crystal & case & theory & remark & d_min(Cl_ads-Ir_surf) [Å] & maximum change in Si–Cl bond length upon adsorption [Å] & maximum change in Si–H bond length upon adsorption [Å] \\
\hline
SiH3Cl adsorbed on Ir(111), with a quarter layer of O in fcc hollows (2×2) & coverage 0.98 per nm², intact & r²SCAN+rVV10 & at best metastable, as a reacted form is lower in r2SCAN+rVV10 & 2.56 & 0.060 & -0.005 \\